Simulation summary

When cubic BaAl₂ (Fd3̄m) is calculated with r2SCAN+rVV10, the net moment is 0.00 μB/atom.

When rhombohedral perovskite HgTiO₃ (R3c) is calculated with r²SCAN, the net moment is 0.00 μB/atom.

When tetragonal La₃Hg₄Ge (I4/mcm) is calculated with r²SCAN, the net moment is 0.00 μB/atom.

When rock-salt EuS (Fm-3m) is calculated with r²SCAN, the net moment is 3.50 μB/atom. As measured, EuS (Fm-3m) has a saturation moment per atom of 3.44 μB (NaCl type, 0 K).

We ran r2SCAN+rVV10 on trigonal NaGeSbTe₃ (P3m1) and found that its net moment is 0.00 μB/atom.

We ran r²SCAN on triclinic Mg₂NbN₃ (P1̄) and found that its net moment is 0.00 μB/atom.

We ran r2SCAN+rVV10 on monoclinic RbAl₃Te₅ (Cm) and found that its net moment is 0.00 μB/atom.

When cubic K₃Bi is calculated with r²SCAN, the net moment is 0.00 μB/atom.